Computed values

[r2SCAN-D4//ωB97X-D3(BJ)] gas-phase dissociative ionization e⁻ + CF3CH=CF2 → CF3CCF2⁺ (rearranged) + H + 2 e⁻, parent molecule: 1,1,3,3,3-pentafluoropropene: thermochemical threshold at 0 K = 12.45 eV
[r2SCAN-D4//ωB97X-D3(BJ)] O-loss channel forming ZrCl2⁻ in DEA to gaseous ZrOCl2 (remark: not checked against measurements): thermochemical threshold at 0 K = 6.24 eV
[r2SCAN-D4//ωB97X-D3(BJ)] the gas-phase dissociative ionization e⁻ + GaMe2(CH2Ph) → GaMe2 + CH2Ph⁺ + 2 e⁻ (remark: not checked against measurements): thermochemical threshold at 0 K = 9.84 eV
[CCSD(T)//ωB97X-D3(BJ)] gas-phase dissociative electron attachment e⁻ + Bi(OMe) → Bi⁻ + OCH3 (remark: not checked against measurements): thermochemical threshold at 0 K = 1.11 eV
[PBE0-D3(BJ)//ωB97X-D3(BJ)] the gas-phase dissociative ionization e⁻ + BrCN → CN⁺ + Br + 2 e⁻, parent molecule: cyanogen bromide: thermochemical threshold at 0 K = 17.87 eV
[PBE0-D3(BJ)//ωB97X-D3(BJ)] gas-phase dipolar dissociation e⁻ + Fe(CO)3(NH3) → Fe(CO)2(NH3)⁻ + CO⁺ + e⁻ (remark: not checked against measurements; a ground state's spin is unsure): thermochemical threshold at 0 K = 15.13 eV
[B2GP-PLYP-D3(BJ)//ωB97X-D3(BJ)] electron-induced fragmentation of a free Au(C2H4) molecule into a singly charged gold cation, neutral C2H4 and 2 outgoing electrons (remark: not checked against measurements): thermochemical threshold at 0 K = 9.79 eV
[r2SCAN-D4//ωB97X-D3(BJ)] gas-phase ion-pair formation e⁻ + HfCp(NH2)3 → HfCp(NH2)2⁺ + NH2⁻ + e⁻ (remark: not checked against measurements): thermochemical threshold at 0 K = 9.25 eV